Computed values

With DFT-r2SCAN, we obtain for FMg3N3Ti (R3m) a ΔH_f of -1.75 eV/atom.
Calculations on CaF4Mg (Cmc21) with DFT-r2SCAN (remark: without LO-TO splitting) yield a highest-frequency Γ mode without LO–TO splitting of 590 cm^-1.
Calculations on B1 FRb with an optimally tuned hybrid (PBE-based) yield a tuned amount of Fock exchange in the short range of 43.8 % and a quadratic spread of the Wannier function used to tune the functional of 0.87 Å².
With r2SCAN+rVV10, from the optical spectrum, we obtain for YPt2 (Fd-3m) an intraband plasma frequency of 3.75 eV.
With DFT-PBEsol, we obtain for TiRuRhIn (F-43m) an atomic volume of 15.1 Å^3/atom.
Calculations on Cd2InLi2 (P4/mbm) with r2SCAN, from the optical spectrum yield an intraband plasma frequency of 6.24 eV.
With r2SCAN, from the Fermi surface, we obtain for K6Au3S2 (Immm) a ⟨ω_p⟩ of 2.75 eV.
With r2SCAN+rVV10, we obtain for AgCsH2 (R-3m) a net magnetic moment μ of 0.00 μ_B/atom.
With r2SCAN+rVV10, we obtain for BiLiPd (I4mm) an atomic volume of 18.3 Å^3/atom.
With DFT-PBE, we obtain for NbPt3 (I4/mmm) a net magnetic moment μ of 0.00 μ_B/atom.
When CdGa2Se4 (I-4) is measured, the density is 5.32 g/cm³ (defect chalcopyrite). With DFT-r2SCAN, we obtain for defect chalcopyrite CdGa2Se4 a mass density of 5.16 g/cm^3, a decomposition energy (negative if stable) of -19 meV per atom and a cohesive energy (E_coh) of 3.16 eV/atom.
With DFT-r2SCAN, we obtain for MgScZr2 (P3m1) a maximum atomic magnetic moment μ_max of 0.39 Bohr magnetons, a volume magnetization μ_0M of 0.00 T, a magnitude of the spin polarization at the Fermi level of 0.0 % and a lowest energy among non-FM spin configurations, referenced to FM of -1 meV per magnetic atom.